First-principles data

DFT (r2SCAN) gives a (1 0 0)-oriented surface of Ba6O2Sb3 in C2/m an E_surf of 0.37 J m-2. DFT (r2SCAN) predicts that a (1 0 2)-oriented surface of CaP2Rh2 in I4/mmm has an E_surf of 0.93 J m-2. DFT-PBEsol gives a (1 7 0)-oriented surface of Al2NiY in Cmcm (NM calculation) an E_surf of 1.59 J m-2. DFT (r2SCAN) gives a (3 1 0)-oriented surface of La2O9Ti3 in Pmmm an E_surf of 1.19 J m-2. DFT (r2SCAN) gives a (1 1 1)-oriented surface of CoTe2Th3 in Cmcm an E_surf of 0.84 J m-2. As measured, Mg (P63/mmc) has a mean surface energy of 0.79 J/m². DFT (r2SCAN) predicts that a (0 0 1)-oriented surface of body-centered cubic magnesium metal has an E_surf of 0.80 J m-2. r2SCAN+U gives a (2 1 0)-oriented surface of F6FeMg2 in P42/mnm an E_surf of 0.85 J m-2. DFT (r2SCAN) predicts that the (201) surface of Nb6RhAu in Pm-3 has an E_surf of 2.56 J m-2. DFT (r2SCAN) predicts that a (1 1 1)-oriented surface of Sc5Si4 in P41212 has an E_surf of 1.53 J m-2. DFT (r2SCAN) gives a (1 1 0)-oriented surface of Li3Pb in Fm-3m an E_surf of 0.64 J m-2. r2SCAN+rVV10 gives the (11-20) surface of Ba3SeO6 in R-3 an E_surf of 0.81 J m-2. r2SCAN+rVV10 gives a (1 0 0)-oriented surface of Cu2HgSSe3Sn in Cm an E_surf of 0.52 J m-2.